1. CoCp2 adsorbed on bare Ni(111), not dissociated, surface concentration 1.20E14 cm-2: r2SCAN+rVV10 (remark: partly dissociated, with a bond stretched by over 18%) shortest bond from adsorbate Co to surface Ni 2.29 angstrom, shortest bond from adsorbate C to surface Ni 1.97 angstrom, largest change in Co–C bond distance upon adsorption 2.633 angstrom, largest change in C-C bond length on adsorption 0.051 angstrom, largest change in C–H bond distance upon adsorption 0.027 angstrom